PdAl₂, (110)-oriented film, ~15 Å thick, outermost Al replaced by Cd | PBEsol | calculated band gap 0.0 eV
CaPtGe in P2₁/c, monoclinic, (001) slab, 13.9 Å slab | HISS | calculated band gap 0.0 eV